Crystal	Space group	Functional	Energy of formation [eV per atom]	experimental value
Cs3PS4	Pnma	DFT (r2SCAN)	-1.22	-
hexagonal Zr₃Ir₃SiP₂	P6̄2m	DFT (PBEsol)	-1.21	-
AlF3	Pm-3m	DFT (r2SCAN)	-3.86	AlF3 (R-3c): formation enthalpy -1504 kJ/mol (298 K)
Sc4C3	I-43d	hybrid DFT (HSE06)	-0.59	-
orthorhombic SrReO₄	Cmcm	DFT (r2SCAN)	-2.34	-
tetragonal WO₃	P4/ncc	r2SCAN+U	-2.20	WO3 (P21/c): formation enthalpy -201.45 kcal/mol (298 K, yellow form)
Zn3(BO3)F3	P63/m	DFT (r2SCAN)	-2.32	-
Ag6GeO4(SO4)	I41/amd	DFT (r2SCAN)	-0.86	-